DFT results

Within phonons alone in PBEsol, with the spins held in order, at 300 K, AlFe14Mn (#65) (remark: relaxed again to a volume 8% smaller than its try's) is found to have a mean free path of conduction electrons at 300 K limited by lattice vibrations alone of 4.0 nm and a resistivity due to electron-phonon scattering at 300 K of 33.95 micro-ohm cm.

Within phonons alone in PBEsol, with the spins held in order, at 300 K, rhombohedral Fe17Y2 (#166) (remark: relaxed again to a volume 10% smaller than its try's) is found to have a mean free path of conduction electrons at 300 K limited by lattice vibrations alone of 1.4 nm and a resistivity due to electron-phonon scattering at 300 K of 161.27 micro-ohm cm.

Au2Mn (#139) was studied in phonons alone in PBEsol, with the spins held in order, at 300 K, where its mean free path of conduction electrons at 300 K limited by lattice vibrations alone equals 35.3 nm and its resistivity due to electron-phonon scattering at 300 K equals 3.92 micro-ohm cm.